PBEsol gives rhombohedral Fe₆CuSn₄ in R3̄m, No. 166 a lattice constant a of 5.298 Å, a c lattice constant of 20.28 Å, a ρ_calc of 8.825 g cm⁻³, an average nearest-neighbor distance of 2.511 Å, a shortest Fe–neighbor distance in the first coordination shell of 2.461 Å and a maximum first-shell bond length around iron of 2.837 Å.